[r2SCAN+rVV10] Ba3MnO4 (R-3c, no. 167): ρ_calc = 5.91 g/cm^3, crystal binding energy relative to isolated atoms = 5.28 eV per atom
[r²SCAN] ZnHfF6 (Fm-3m): ρ_calc = 4.60 g/cm^3, crystal binding energy relative to isolated atoms = 5.14 eV per atom
[r²SCAN] FOSb (P212121, no. 19): ρ_calc = 4.99 g/cm^3, crystal binding energy relative to isolated atoms = 3.97 eV per atom
[r2SCAN+rVV10] AgI3Pb (R-3, no. 148): ρ_calc = 6.01 g/cm^3, decomposition energy (negative if stable) = 23 meV per atom, crystal binding energy relative to isolated atoms = 2.65 eV per atom
[GGA-PBE] AsFeLi (Pnma, no. 62): ρ_calc = 5.29 g/cm^3, decomposition energy (negative if stable) = 75 meV per atom, crystal binding energy relative to isolated atoms = 3.55 eV per atom, N(EF) = 0.72 per eV per atom
[GGA-PBE] chalcopyrite InLiSe2 (I-42d, no. 122): ρ_calc = 4.29 g/cm^3, crystal binding energy relative to isolated atoms = 3.17 eV per atom [measured: InLiSe2 (orthorhombic, Pna21): density 4.47 g/cm³]
[r²SCAN] AlGaGd (P-6m2, no. 187): ρ_calc = 6.45 g/cm^3, decomposition energy (negative if stable) = 28 meV per atom, crystal binding energy relative to isolated atoms = 4.11 eV per atom, N(EF) = 0.41 per eV per atom
[r2SCAN+rVV10] Cl13Cu2Rb3Ti2 (Pmm2, no. 25): ρ_calc = 3.14 g/cm^3, decomposition energy (negative if stable) = 19 meV per atom, crystal binding energy relative to isolated atoms = 3.71 eV per atom
[r2SCAN+rVV10] K2GeTeO6 (P-31c): ρ_calc = 4.44 g/cm^3, decomposition energy (negative if stable) = -13 meV per atom, crystal binding energy relative to isolated atoms = 4.27 eV per atom
[r2SCAN+rVV10] Bi3LuO4Se2 (Cm, no. 8): ρ_calc = 8.97 g/cm^3, decomposition energy (negative if stable) = 25 meV per atom, crystal binding energy relative to isolated atoms = 4.61 eV per atom
[r²SCAN] Sr7Fe2O11 (I4/mmm): ρ_calc = 5.20 g/cm^3, decomposition energy (negative if stable) = 26 meV per atom, crystal binding energy relative to isolated atoms = 5.29 eV per atom, N(EF) = 0.05 per eV per atom
[r2SCAN+rVV10] RbKPtC2 (Pnma): ρ_calc = 4.65 g/cm^3, decomposition energy (negative if stable) = 37 meV per atom, crystal binding energy relative to isolated atoms = 4.76 eV per atom